First-principles data

crystal & space group & system & functional & result \\
\hline
Ba$_2$NiTeO$_6$ & Fm$\bar{3}$m, #225 & - & r2SCAN+U & formation energy -2.2 eV atom⁻¹ \\
Pd$_6$Ga$_2$S$_9$ & F222, #22 & gap: own, wavelength: 193, period: 100, width: 30, height: 150 & Meep, on r2SCAN with the gap of VASP's r2SCAN & WGP extinction ratio at λ = 193 nm 25.4 dB; optical transmittance of the wire grid at a wavelength of 193 nm 28 % \\
HfVMo & Imma & spin-orbit: if heavy & Eliashberg theory (on r2SCAN's linear response, with PBEsol's spin-orbit correction) & clean-limit coherence length 180 nm; superconducting gap variation across the Fermi surface (r2SCAN, SOC-corrected where applicable) 52 %; product λ⟨ω²⟩ of EPC constant and mean square phonon frequency in r2SCAN, with any SOC correction 232 meV² \\
Bi$_8$TiF$_6$ & P1, #1 & - & r2SCAN & total magnetic moment per atom 0.0 μB per atom \\
GaMo$_2$O$_6$ & Pc, #7 & - & r2SCAN+U & calculated direct band gap 1.24 eV \\
BeZnSnGeP4 & I-4, tetragonal & - & r2SCAN & calculated E$_g$ 1.4 eV \\
CaTiTa$_2$V$_2$Co$_2$Ru$_3$Sb$_6$ & P3m1, #156 & - & PBEsol & atomic volume 19 Å³/atom \\
Mg$_7$Cd$_3$Se$_2$S$_8$ & P3m1, #156 & temperature: 300 & r2SCAN & c-axis lattice thermal conductivity at room temperature from the Boltzmann transport equation with r2SCAN 2.50 W m⁻¹ K⁻¹ \\